Computed values

[DFT (r2SCAN)] Y1 Zn9 Zr2 (R-3m, no. 166): volume per atom = 16.5 Å^3/atom
[DFT (r2SCAN)] Ca1 Cd4 Mg1 (C2/m, no. 12): volume per atom = 23.7 Å^3/atom